- ZnBaAsH in P4/nmm: DD-r²SCANH with spin-orbit coupling calculated band gap 1.03 eV
- wurtzite-derived magnesium germanium nitride, (120) surface: DFT (r2SCAN) surface energy 1.95 J/m2